Calculated properties

compound, symmetry, system, theory, remark, ionisation energy [eV]
NdP5(110) surface, "P2_1/m, #11", "terminated by P over P and P, from the bulk band edges", hybrid DFT (HSE06), 4f levels left out, 5.41
AlSr3Sb3(100) surface, "Cmce, #64", "terminated by 2 Sr over 2 Sb, from the bulk band edges", r2SCAN+rVV10, -, 3.76
double perovskite YBa2SbO6(100) surface, -, "terminated by YSbO4 over O, from the bulk band edges", DFT (r2SCAN), -, 5.56
CrAlLa3S7(100) surface, "P2_1, #4", "terminated by La over LaS2, from the bulk band edges", DFT (r2SCAN), -, 3.01
MoGdO4(110) surface, "I4_1/amd, #141", "terminated by 2 O over GdMo, from the bulk band edges", r2SCAN+U, -, 5.19
Cr2NiCuO8(112) surface, "C2/m, #12", "terminated by O over 2 O, O and Cr, from the bulk band edges", r2SCAN+U, -, 7.25
IrSiTe(100) surface, "P2_1/c, #14", "terminated by Te over Ir, from the bulk band edges", DFT (r2SCAN), -, 5.29
C26H20N4O18Tb2(001) surface, "P-1, #2", "terminated by O (out of HO) over HN (out of H2N), H (out of H2N), C, C, H (out of HO) and C, from the bulk band edges", r2SCAN+rVV10, 4f levels left out, 7.02
Nd7S6Cl9(100) surface, "P2/c, #13", "terminated by half a plane of Cl over Cl and Nd, from the bulk band edges", hybrid DFT (HSE06), 4f levels left out, 5.75
Mo2Zn3O9(001) surface, "P2_1/m, #11", "terminated by O over O and Mo, from the bulk band edges", hybrid DFT (HSE06), -, 9.01
stannite InZn2CuS4(101) surface, "I-42m, #121", "terminated by half a plane of Cu over S, from the bulk band edges", hybrid DFT (HSE06), -, 6.18
La3RhO6, R-3, "(21-34) surface, ending in La3RhO6 over La3RhO6, from the bulk band edges", DFT (r2SCAN), -, 3.26
C6H8Cl2O4Pb2(010) surface, "P2_1/c, #14", "terminated by Cl over Pb, from the bulk band edges", hybrid DFT (HSE06), -, 7.89
AuNaS4O14(10-1) surface, "P2_1/c, #14", "terminated by half a plane of O over O, S, 2 O, half a plane of O, S, half a plane of O, O, O, NaAu, O, S, O, O, 2 O, half a plane of O and S, from the bulk band edges", hybrid DFT (HSE06), -, 10.27
C40 chromium disilicide(10-10) surface, -, "terminated by half a plane of Si over Si, from the bulk band edges", hybrid DFT (HSE06), -, 4.67
IrTi3Sr4O12(100) surface, "P4/m, #83", "terminated by 2 O over Sr2Ti2O2, from the bulk band edges", DFT (r2SCAN), -, 5.32
fluorite thorium dioxide(331) surface, -, "terminated by O over Th, from the bulk band edges", hybrid DFT (HSE06), -, 6.17
InBiBa2Se5(100) surface, "Cmc2_1, #36", "terminated by half a plane of InBiBa2Se5 over InBiBa2Se5, from the bulk band edges", hybrid DFT (HSE06), -, 5.05
Zr3Y4O12(10-2) surface, "P1, #1", "terminated by 3 O over 2 O, from the bulk band edges", hybrid DFT (HSE06), -, 7.06
Sb3AsSe6(10-1) surface, "P2_1/m, #11", "terminated by Se over Sb, from the bulk band edges", hybrid DFT (HSE06), -, 5.16
CrSnP2O8(010) surface, "P2_1/m, #11", "terminated by 2 O over CrSnP2O4, from the bulk band edges", r2SCAN+U, -, 5.81
TiMnO4(11-1) surface, "P2_1/c, #14", "terminated by O over MnTiO2, from the bulk band edges", r2SCAN+U, -, 7.64
ZnP2, Pna21, "(100) surface, ending in Zn over P, from the bulk band edges", hybrid DFT (HSE06), -, 5.40
Ag3In2P3O12(100) surface, "C2/c, #15", "terminated by O over O and Ag3P, from the bulk band edges", hybrid DFT (HSE06), -, 6.96
MoScCa2O6(001) surface, "P2_1/c, #14", "terminated by 2 O over ScMo, from the bulk band edges", r2SCAN+U, -, 4.47
PdMgF6(10-11) surface, "R-3, #148", "terminated by half a plane of Mg over F, from the bulk band edges", hybrid DFT (HSE06), -, 11.48
Ag4BaTe3(001) surface, "P4/mmm, #123", "terminated by half a plane of Ba over Te, from the bulk band edges", r2SCAN+rVV10, -, 1.93
rhodium(III) oxide(II), -, "(100) facet, terminated by O over Rh, from the bulk band edges", hybrid DFT (HSE06), -, 5.78
chalcopyrite SnBeAs2(001) surface, "I-42d, #122", "terminated by half a plane of As over BeSn, from the bulk band edges", hybrid DFT (HSE06), -, 5.38
C40H26K2O8(100) surface, "C2/c, #15", "terminated by half a plane of KH over O, from the bulk band edges", hybrid DFT (HSE06), -, 4.73
Al4ZnO7(100) surface, "C2/c, #15", "terminated by half a plane of ZnO over AlO2, from the bulk band edges", DFT (r2SCAN), -, 7.59
La3Gd5O12, I212121, "(011) surface, ending in GdO over O, from the bulk band edges", DFT (r2SCAN), -, 4.73